First-principles data

GGA-PBEsol predicts that an ultrathin sheet of BN (boron nitride) has a computed band gap of 4.65 eV.